{"formula": "SiO2 on Si(111)", "case": "Si atom (bonded to 3 O at 1.62 to 1.64 Å and 1 Si at 2.38 Å; 1.4 Å from the defect's centre; 3.7 Å into the amorphous SiO2 from the interface) at an O vacancy (charge 0; 5.1 Å into the amorphous SiO2 from the interface) in a stack", "xc": "PBEsol ΔSCF on HSE06 geometries", "remark": "atoms' shifts narrowly missed their lab check; one small model of the interface; the frozen core made Si's shifts 12% too large in test molecules", "Si 2p core-level shift (CLS) referenced to the same atom in the defect-free cell [eV]": -0.56, "initial-state Si 2p binding energy shift relative to the same atom in the defect-free structure [eV]": -0.14, "contribution of final-state screening to the silicon 2p XPS shift compared with the same atom without the defect [eV]": -0.42}
{"formula": "amorphous Ga-Zn oxide (Ga:Zn = 5:1)", "case": "Ga atom (neighbours O at 1.75, 1.78 and 1.82 Å; nearest metal Ga at 3.01 Å; 2.43 Å from the defect) at an O vacancy (charge +2; the missing O was bonded to 2 Ga and 2 Zn; nearest metals Ga at 2.2 Å, Ga at 2.4 Å, Zn at 2.5 Å, Zn at 2.7 Å and Ga at 3.0 Å)", "xc": "HSE06 ΔSCF on r2SCAN geometries", "remark": "not checked against measurements; a learned potential made the glass; includes a lasting rearrangement of the glass; without the cell's charged background, about 0.2 eV higher per unit of positive charge", "ΔBE(Ga 2p) relative to the Ga mean in the defect-free film [eV]": 1.29}
{"formula": "bare Si₀.₂₅Ge₀.₇₅(001)-2×1 surface, epitaxially strained to silicon (−3.0%)", "case": "reaction SiH4(g) → SiH3* + H* (dissociative adsorption) at the two atoms of one dimer (bare Si and bare Si), lateral cell area of 2.36 nm²", "xc": "r2SCAN+rVV10", "remark": "this method missed its lab check on barriers; one random arrangement of the alloy", "activation barrier relative to the adsorbed state [eV]": 0.28, "energy of the transition state above the separated reactants [eV]": -0.08, "activation energy of the reverse reaction [eV]": 2.11, "max(Ej − Ei) over all states i and later states j of the reaction path [eV]": 0.28}
{"formula": "Mo (molybdenum)", "sg": "Im3̄m", "case": "brittle cleavage parallel to the (111) crystallographic plane, fracture between adjacent planes of atoms initially 0.91 Å apart", "xc": "r2SCAN+rVV10 on r2SCAN geometries", "remark": "not checked against measurements", "ideal work of separation to form two surfaces relaxed with (1×1) periodicity [J/m2]": 7.11, "unrelaxed work of separation (both surfaces combined) [J/m2]": 7.94, "rigid-block cohesive strength estimated at the separation of maximum traction in r2SCAN [GPa]": 44.4}
{"formula": "C", "sg": "Fd-3m", "case": "under a constant hydrostatic tension of 2 GPa, in tension along [111], other stresses relaxed, stress and strain counted from the hydrostatic state", "xc": "PBEsol", "true stress σ at a tensile strain of 1% [GPa]": 11.6, "true stress σ at a tensile strain of 2.5% [GPa]": 27.6, "true stress σ at a tensile strain of 5% [GPa]": 50.4, "true stress σ at a tensile strain of 7.5% [GPa]": 68.2, "true stress σ at a tensile strain of 10% [GPa]": 80.6, "true stress σ at a tensile strain of 12.5% [GPa]": 86.4}
{"formula": "clean W(110) surface", "case": "reaction Ru(EtCp)2 → C14H17Ru* + H* (by C-H scission; Ru(EtCp)2 = bis(ethylcyclopentadienyl)ruthenium) at a full inhibitor layer of bis(dimethylamino)dimethylsilane (bound by SiMe2(NMe2)2 → SiC4H12N* + C2H6N*; 1.3 per nm²), 1.48 nm² surface unit cell, gas-phase pressure of 10 Pa", "xc": "transition-state theory on r2SCAN+rVV10", "remark": "not checked against measurements; an unconfirmed saddle; the inhibitors move aside, over an unknown barrier; with estimated vibrations", "kB T² d ln k/dT for the reaction from the adsorbed state at 250 °C [eV]": 1.05, "log10(A / s⁻¹) for the reaction from the adsorbed state at 250 °C": 12.6, "log10 of the rate constant from the adsorbed state in s⁻¹ at 250 °C": 2.5, "base-10 logarithm of the reverse rate coefficient in s⁻¹ at 250 °C": 2.5, "log10 of the reaction probability per impingement at T = 250 °C": -9.5}
{"formula": "a free-standing (110) film of 3 cation layers cut from non-polar orthorhombic (Pbcn) Hf0.5Zr0.5O2", "case": "indexed on a 5.0 × 5.7 × 5.2 Å cell, Hf and Zr in alternate planes, bare", "xc": "r2SCAN+rVV10", "remark": "not checked against measurements", "bond length averaged over cation layer 1 as counted from each of the two surfaces [angstrom]": 2.061, "bond length averaged over cation layer 2 as counted from each of the two surfaces [angstrom]": 2.085}
{"formula": "metal/barrier/metal stack of bcc W(110), 3 atomic planes of Ta-terminated NaCl-structure TaN(111), and bcc W(110)", "case": "stack listed bottom to top, 6:5:6 surface unit cells, maximum strain 1.3%, twist between close-packed rows of successive crystals 19° then 19°", "xc": "LAK + Landauer transport", "remark": "the same calculation in r2SCAN missed its lab check on sharp joins of pure metals; an idealized interface", "resistance-area product [fΩ m²]": 2.92, "average probability of electron reflection [%]": 67.8, "Landauer–Büttiker conductance per unit area [×10¹⁵ S/m²]": 0.2323}
{"formula": "gas-phase reaction IrCp(CO)(NH3) → IrCp(CO) + NH3", "xc": "PBE0-D3(BJ)", "length of the Ir-N bond to the dissociating ligand before dissociation [angstrom]": 2.123, "total Wiberg-Mayer bond order to the leaving ligand": 0.44, "inverse compliance constant of the breaking bond [N/m]": 180, "net Bader charge on the leaving group in the reactant [e]": 0.20, "electronic dissociation energy to unrelaxed fragments [kJ/mol]": 181}
{"formula": "wurtzite Al₀.₇₅Sc₀.₂₅N doped with 8.33% B on the cation sites", "case": "no applied stress, one SQS realization with cell contents Al₃₂Sc₁₂B₄N₄₈", "xc": "r2SCAN+rVV10", "remark": "this method missed its lab check", "εxx^∞ (x ⊥ c)": 4.89, "ion-clamped dielectric constant parallel to c": 5.09}
{"formula": "the reaction NbI3* → NbI2* + I* on Si-terminated NbSi2(10-12)", "xc": "r2SCAN+rVV10//rev-vdW-DF2", "remark": "this method puts whole depositions too far uphill; the surface itself rearranges", "surface reaction energy ΔE, each adsorbate in its own cell [eV]": -0.14}
{"formula": "As₂Se₃ glass", "case": "reaction As-Se + H2O → As-OH + H-Se of one molecule with one As-Se bond, for one 2.52 Å As–Se bond chosen for its low-energy transition state, attacked As coordinated by 3 Se, leaving Se by 2 As, As–Se–As angle 87°", "xc": "PBE0-D3(BJ) on r2SCAN+rVV10 geometries", "remark": "not checked against measurements; a learned potential made the glass; includes a lasting rearrangement of the glass", "E(pre-reaction complex) − E(empty glass) − E(free molecule) [eV]": -0.17}
{"formula": "the aqueous cleavage of the Ge-Ge bond of GeH(GeH3)(SiH3)-GeH3 (a cluster model of SiGe) by OH⁻", "case": "3 further explicit waters, etchant at 1 mol/L, direct path with no adduct", "xc": "LC-ωPBE-D3(BJ)/SMD//B3LYP-D4", "remark": "this method missed its lab check; the change with temperature is unreliable; ωB97M-V's barriers for Ge and SiGe are far above those from measured etch rates", "log10(k_Eyring/s⁻¹) per bond at 80 °C with 1 mol/L etchant": -7.1}
{"formula": "AlN (aluminum nitride)", "sg": "P6₃mc", "case": "B4 structure, biaxial tension with εxx = εyy and σzz = 0, z ⊥ (112̄0)", "xc": "r²SCAN", "minimum acoustic tensor eigenvalue ρv² under 14% biaxial strain [GPa]": 39.3}
{"formula": "zinc-blende InP", "sg": "F-43m", "case": "Pd on In's site", "xc": "DD-RSH-CAM", "remark": "less sure for a partly filled d or f shell; a charge may not be stable", "E(−1/−2) - E_VBM [eV]": 1.32, "E_CBM - E(−1/−2) [eV]": 0.13}
{"formula": "an isolated pair of neutral Ca and Sn atoms", "case": "lowest electronic state found, head-on collision, by centre-of-mass energy", "xc": "scalar-relativistic PBE0", "remark": "not checked against measurements", "distance of closest approach at 1 eV [angstrom]": 2.257, "distance of closest approach at 3 eV [angstrom]": 2.071, "distance of closest approach at 10 eV [angstrom]": 1.744, "distance of closest approach at 30 eV [angstrom]": 1.446, "distance of closest approach at 100 eV [angstrom]": 1.126, "distance of closest approach at 300 eV [angstrom]": 0.845}
{"formula": "Y single atom on defective free-standing 1H-MoS₂ monolayer with one missing Mo atom", "case": "adsorption configuration, supercell of 80 atoms excluding the adatom", "xc": "HSE06+rVV10 on r2SCAN+rVV10 geometries", "absolute HOMO level on the vacuum scale, atom side [eV]": -4.97, "LUMO level, with the atom-side vacuum level as zero [eV]": -4.13}
{"formula": "Ru (ruthenium)", "sg": "P6₃/mmc", "case": "impurity-diffusion jump of one chromium atom into a neighboring ruthenium vacancy, jump distance 2.64 Å, fractional displacement (0.33, 0.67, 0.5)", "xc": "PBEsol", "remark": "not checked against measurements", "migration barrier [eV]": 1.59}
{"formula": "Gd-doped polar orthorhombic HfO₂ (Pca2₁) with Gd on 6.25% of cation sites and charge-compensating vacancies on 1.56% of O sites", "case": "(001)-oriented film, ε = -2% (biaxial), one Hf₃₀Gd₂O₆₃ special quasirandom structure, monodomain, x1 along the long cell axis, x3 along P referenced to fluorite", "xc": "PBEsol", "remark": "not checked against measurements", "e33 [C/m²]": -0.84, "e31 [C/m²]": -0.71, "e32 [C/m²]": -1.44, "e15 [C/m²]": 0.01, "e24 [C/m²]": 0.79}
{"formula": "the second intermediate in the aqueous cleavage of the Si-Ge bond of Si(GeH3)2(OH)-GeH3 (a cluster model of SiGe) by OH⁻", "case": "3 further explicit waters, etchant at 1 mol/L, associative path; at this point: with the bond broken and a new group on the center", "xc": "ωB97M-V/SMD//B3LYP-D4", "IAO charge on the central Si atom [e]": 1.12, "IAO partial charge of the leaving germanium atom [e]": -0.37}
{"formula": "HfO₂, tetragonal, S.G. P42/nmc, cation sites 12.5% Ga and 12.5% Nb", "case": "no applied stress, one SQS realization with cell contents Hf₂₄Ga₄Nb₄O₆₄", "xc": "r²SCAN", "remark": "not checked against measurements; the tetragonal cell is distorted, and is tetragonal only on average", "calculated band-gap energy (counting any defect levels) [eV]": 3.64}
{"formula": "TiN (titanium nitride)", "sg": "Fm3̄m", "case": "hydrogen interstitial defect, alternative low-energy site, H coordinated by 1 N, 1.00 Å from the nearest ideal N position", "xc": "PBEsol on rescaled r2SCAN geometries", "remark": "not checked against measurements", "E − E_ref (no ZPE, ref. = most stable site in r2SCAN, with H adjacent to 4 Ti + 4 N) [eV]": 0.09}
{"formula": "OH-terminated amorphous SiO₂ (4.1 OH nm⁻²)", "case": "Si atom (in Cl2Si; bonded to 2 Cl, and to O and Si of the surface) of reacted SiCl2 (inserted into a surface Si-O bond), adsorption density 0.69 nm⁻²", "xc": "PBEsol ΔSCF on r2SCAN+rVV10 geometries", "remark": "not checked against measurements; one small patch, and a learned potential made the glass; the surface is metastable, as it has a lower form; other products may be lower", "Si 2p3/2 binding energy shift relative to Si bonded to 2 Cl in gas-phase SiCl₂ [eV]": -0.93}
{"formula": "perovskite SrTiO₃:Zr (1 Zr_Ti per 4 f.u.)", "case": "(110)-oriented film under -2% biaxial strain, space group P1, pseudocubic setting with a ≤ b", "xc": "PBEsol", "remark": "not checked against measurements; for one orientation of the dopants", "unit cell parameter a [angstrom]": 3.929, "lattice parameter b [angstrom]": 3.948, "c [angstrom]": 3.868, "cell volume per formula unit [Å^3]": 59.97, "mean interoctahedral B–X–B bond angle [°]": 164.0, "maximum lattice angle deviation from 90° [°]": 2.0}